{"compound": "SrMoSe3", "space_group": "Pm-3m", "method": "DFT (r2SCAN)", "bulk modulus [GPa]": 78}
{"compound": "BaBe2ZnB2O6F2", "space_group": "P-3", "method": "DFT (r2SCAN)", "theoretical smallest direct gap [eV]": 6.195}